Calculated properties

PET-OMat-S (machine-learned potential) gives Ba2ZrFeO6 (Fm-3m) a G_VRH of 31.27 GPa, an E_VRH of 84.76 GPa, a single-crystal elastic constant C11 of 104.1 GPa, a single-crystal elastic constant C12 of 94.23 GPa, a single-crystal elastic constant C44 of 81.99 GPa and a polycrystalline Poisson's ratio ν (Hill average) of 0.355. SevenNet-l3i5 (machine-learned potential) gives rhombohedral Au3Sc4 (R-3m) a G_VRH of 21.00 GPa, an E_VRH of 58.08 GPa, a single-crystal elastic constant C11 of 113.6 GPa, a single-crystal elastic constant C12 of 75.52 GPa, a single-crystal elastic constant C13 of 67.10 GPa and a single-crystal elastic constant C33 of 101.4 GPa. MACE-MPA-0 (machine-learned potential) gives orthorhombic Hg2O3Sr (Immm) a G_VRH of 22.94 GPa, an E_VRH of 63.22 GPa, a polycrystalline Poisson's ratio ν (Hill average) of 0.378, a longitudinal wave speed cL in a polycrystal of 3.598 km s⁻¹, a shear sound speed (polycrystalline) of 1.594 km s⁻¹ and a θD from elastic constants of 210.6 K. PBEsol gives delafossite copper aluminum dioxide (R-3m) a G_VRH of 82.47 GPa, an E_VRH of 215.0 GPa, a single-crystal elastic constant C11 of 301.7 GPa, a single-crystal elastic constant C12 of 77.08 GPa, a single-crystal elastic constant C13 of 94.56 GPa and a single-crystal elastic constant C33 of 581.0 GPa. PET-OMAD-S (machine-learned potential) predicts that tetragonal CaGe3Rh (I4mm) has a G_VRH of 20.37 GPa, an E_VRH of 56.78 GPa, a single-crystal elastic constant C11 of 98.42 GPa, a single-crystal elastic constant C12 of 79.53 GPa, a single-crystal elastic constant C13 of 80.27 GPa and a single-crystal elastic constant C33 of 133.5 GPa. PET-MAD-S 1.6 (machine-learned potential) gives monoclinic Ba2F8Sn (C2/m) a G_VRH of 13.70 GPa, an E_VRH of 37.62 GPa, a highest Gamma-point phonon wavenumber of the calculated cell of 593.2 cm^-1, a polycrystalline Poisson's ratio ν (Hill average) of 0.372, a longitudinal wave speed cL in a polycrystal of 3.883 km s⁻¹ and a shear sound speed (polycrystalline) of 1.750 km s⁻¹. MACE-MPA-0 (machine-learned potential) gives CaGe4O9 (C2) a G_VRH of 48.99 GPa, an E_VRH of 128.2 GPa, a polycrystalline Poisson's ratio ν (Hill average) of 0.309, a longitudinal wave speed cL in a polycrystal of 6.292 km s⁻¹, a shear sound speed (polycrystalline) of 3.310 km s⁻¹ and a θD from elastic constants of 473.7 K. PET-OMAD-S (machine-learned potential) predicts that tetragonal Mo3Ta (P4/mmm) has a G_VRH of 83.98 GPa, an E_VRH of 225.5 GPa, a single-crystal elastic constant C11 of 398.2 GPa, a single-crystal elastic constant C12 of 160.6 GPa, a single-crystal elastic constant C13 of 160.4 GPa and a single-crystal elastic constant C33 of 389.4 GPa.